First-principles data

Ca4SnPbTe6 (space group C2/m); DFT (LDA) (remark: doubtful); mean electron mass 0.12 electron masses
monoclinic Zr4PdPtSi4 (space group No. 12); DFT (r2SCAN); calculated band gap 0.00 eV
tetragonal V3Cr (space group No. 123); hybrid DFT (HSE06); density of states within about 0.2 eV of the Fermi level 1.018 states/eV per atom; mean Fermi velocity 4.494 10⁵ m/s
2H-AlP, +1% (0001) biaxial strain; DFT (LDA); energy relative to the unstrained cell 2.406 meV/atom; mean in-plane stress, positive in tension 1.906 GPa
C49 TiSi2; r2SCAN+D3(BJ); density of states within about 0.2 eV of the Fermi level 0.241 states/eV per atom
monoclinic ZnSeF (space group No. 5); hybrid DFT (HSE06); lattice constant a 8.495 Å; lattice constant b 6.557 Å; lattice constant c 6.085 Å; density 3.961 g/cm³; mean distance to the nearest neighbour 2.082 Å; β of the conventional cell 126.1 °
Ti2V3Fe (space group R-3m); revTPSS; density of states within about 0.4 eV of the Fermi level 1.059 states/eV per atom
monoclinic ScSbO3 (space group No. 12); DFT (r2SCAN); mean distance from the Sb site to its 6 nearest neighbours 2.399 Å
3R-CuGaO2; RPA@r2SCAN; energy of formation -1.58 eV per atom
trigonal Ba2SrS3 (space group No. 164); rev-vdW-DF2; bulk modulus 46 GPa
hexagonal MgNiP (space group No. 187); DFT-PBEsol; volume 14.6 Å³ per atom
tetragonal ZnGa2Se4 (space group No. 111); hybrid DFT (HSE06); volume 24.3 Å³ per atom
W2NiAl3 (space group R-3m), -4.5% uniaxial strain along [0001]; rev-vdW-DF2; volume 13.4 Å³ per atom
trigonal Ti3VC2Sn2 (space group No. 156); PBEsol+DMFT; largest lasting moment of a d shell in the paramagnet 0.314 μB; largest instantaneous moment of a d shell 1.841 μB; mass enhancement of the quasiparticles 1.202
orthorhombic ordered LaZn0.5Cd0.5 (space group No. 25); DFT-PBEsol; Poisson's ratio (Hill average) 0.256; longitudinal speed of sound in a polycrystal 2.967 km/s; transverse speed of sound in a polycrystal 1.700 km/s; elastic Debye temperature 189.8 K
tetragonal Ag2TeI4 (space group No. 87), -0.8% (100) biaxial strain; hybrid DFT (HSE06); calculated smallest direct gap 2.454 eV; energy relative to the unstrained cell 0.334 meV/atom; mean in-plane stress, positive in tension -0.170 GPa